Calculated properties

Task: estimate the r2SCAN result for ordered CsIn0.5Ga0.5Se2 [C2, No. 5].
Answer: hole conductivity effective mass (directional harmonic mean) 1.475 m_0, max. Γ phonon freq. (computed cell) 263.6 cm-1 and energy of mixing ΔE_mix (reference states: CsInSe2 and CsGaSe2, both in space group C2/c) 4.782 meV atom⁻¹

Q: What does HISS give for B19 MoRh [Pmma, No. 51]?
A: The lowest optical phonon frequency at Γ (imaginary shown as negative) is -113.7 cm-1.

Q: What does r2SCAN give for ordered Y2S2Te0.5Se0.5 [C2/m, No. 12]?
A: The lowest optical phonon frequency at Γ (imaginary shown as negative) is 19.83 cm-1.

Task: estimate the optB86b-vdW result for Ca3SiF2 [Cmcm].
Answer: theoretical band-gap energy 1.1 eV